DFT results

HfRh3B (Pm-3m), Sc substituting for Hf, 1 in 7
functional: HSE
remark: doubtful: it includes the strain energy of another functional's geometry
substitution energy E_sub: -0.19 eV

CaNi₄AsP₂ (No. 123), Se substituting for P, substitution level 1/8
functional: r²SCAN
substitution energy E_sub: 0.62 eV

MgCu4Sn (F-43m), Pb substituting for Sn, 1 in 4
functional: r²SCAN
substitution energy E_sub: 0.59 eV

zinc-blende CdTe (No. 216), Hf substituting for Cd, substitution level 1/16
functional: TM
remark: doubtful: it includes the strain energy of another functional's geometry
substitution energy E_sub: 1.73 eV

RaPo₃ (No. 127), Sb substituting for Po (6-fold site), substitution level 1/24
functional: r²SCAN
remark: doubtful
substitution energy E_sub: 1.01 eV

Ba3In2Ge4 (C2/m), Sb substituting for Ge (next to 3 In), 1 in 12
functional: optB88-vdW
remark: doubtful: it includes the strain energy of another functional's geometry
substitution energy E_sub: -0.34 eV

Y2Pt4ZnGa3 (C222), Ge substituting for Ga (8-fold site), 1 in 9
functional: AM05
remark: doubtful: it includes the strain energy of another functional's geometry
substitution energy E_sub: 0.16 eV

BaGaP₂O₈ (No. 147), Ge substituting for P, substitution level 1/6
functional: PET-OMat-S (machine-learned potential)
substitution energy E_sub: 5.26 eV

Au₇In₃ (No. 165), Cu substituting for Au (next to 7 Au and 3 In), substitution level 1/42
functional: r²SCAN
substitution energy E_sub: 0.13 eV

FeSi2 (Cmce), Ni substituting for Si (site 2 of 2), 1 in 16
functional: GGA-PBEsol
substitution energy E_sub: 1.99 eV

LaZrSi (No. 129), Nb substituting for Zr, substitution level 1/8
functional: r²SCAN
substitution energy E_sub: 0.22 eV

Zn₆S₅Te (No. 146), Se substituting for S (site 3 of 3), substitution level 1/20
functional: GGA-PBEsol
substitution energy E_sub: 0.36 eV

Ga₅PAs₃Sb (No. 160), Bi substituting for As (site 1 of 3), substitution level 1/12
functional: r²SCAN
substitution energy E_sub: 1.27 eV

Hf₃TiAl₈ (No. 160), Sc substituting for Ti, substitution level 1/4
functional: r²SCAN
substitution energy E_sub: -0.38 eV

Pd₄AgZn₅ (No. 123), Pt substituting for Ag, substitution level 1/4
functional: GGA-PBEsol
substitution energy E_sub: -1.06 eV

Hf₅Al₁₁ (No. 99), Ni substituting for Al (site 2 of 7), substitution level 1/22
functional: HSE
remark: doubtful: it includes the strain energy of another functional's geometry
substitution energy E_sub: -0.15 eV

Mo2Co2Ni3Si8 (R3m), Ge substituting for Si (site 6 of 8), 1 in 24
functional: r²SCAN
substitution energy E_sub: 0.32 eV

MnFe3N4 (I-42m), Co substituting for Mn, 1 in 4
functional: r2SCAN+rVV10
substitution energy E_sub: 0.54 eV

wurtzite-stannite MgCu₂SiS₄, Re substituting for Cu, substitution level 1/8
functional: HSE
substitution energy E_sub: 4.74 eV

Ca₂NiTe₄O₁₀Cl₂ (No. 2), Bi substituting for Te (4-fold site), substitution level 1/8
functional: r2SCAN+rVV10
substitution energy E_sub: 0.42 eV

Nb₃S₄ (No. 176), Sn substituting for Nb, substitution level 1/12
functional: r²SCAN
substitution energy E_sub: 3.68 eV

ZrS₂ (No. 186), Cl substituting for S (site 1 of 2), substitution level 1/16
functional: rVV10
substitution energy E_sub: -0.31 eV

Hf₂TaNbGe₂ (No. 71), Ti substituting for Hf, substitution level 1/10
functional: PET-MAD-S 1.6 (machine-learned potential)
substitution energy E_sub: 0.35 eV

Li₂SnGeS₄ (No. 8), Ga substituting for Ge, substitution level 1/4
functional: r²SCAN
substitution energy E_sub: -0.07 eV

MgLa₂Sn₈ (No. 65), Sb substituting for Sn (site 2 of 3), substitution level 1/24
functional: SevenNet-0 (machine-learned potential)
substitution energy E_sub: -0.11 eV

SrMgPd₅P₂ (No. 123), As substituting for P, substitution level 1/8
functional: r²SCAN
substitution energy E_sub: 0.40 eV

Au₂Cu (No. 139), Cd substituting for Au, substitution level 1/18
functional: MACE-MPA-0 (machine-learned potential)
substitution energy E_sub: -0.19 eV

Sr2Ag3Zn (Fmmm), Mg substituting for Zn, 1 in 6
functional: vdW-DF-cx
remark: doubtful: it includes the strain energy of another functional's geometry
substitution energy E_sub: 0.20 eV

ScHfPd₆ (No. 123), Cu substituting for Pd (next to 8 Pd and 4 Sc), substitution level 1/24
functional: vdW-DF2
remark: doubtful: it includes the strain energy of another functional's geometry
substitution energy E_sub: 0.57 eV

CrPd₂Au (No. 123), Cu substituting for Au, substitution level 1/8
functional: r²SCAN
substitution energy E_sub: 0.25 eV

Mg₄HfSnO₈ (No. 216), In substituting for Sn, substitution level 1/4
functional: HSE
remark: doubtful: it includes the strain energy of another functional's geometry
substitution energy E_sub: 2.53 eV

Y₂MnPt₃Si₄ (No. 115), Mg substituting for Mn, substitution level 1/4
functional: r2SCAN+rVV10
remark: doubtful: it includes the strain energy of another functional's geometry
substitution energy E_sub: -2.42 eV